Computed values

r2SCAN run on CsKMgF4 (I4mm) finished: hole mass (in the ab plane) = 1.8 m_e, hole mass (along c) = 33 m_e
r2SCAN run on KPuVO5 (C2/c) finished: volume = 16.4 Å³/atom